Calculations on BaAl2As2O7 [R32] with r2SCAN meta-GGA yield a calculated bandgap of 4.82 eV.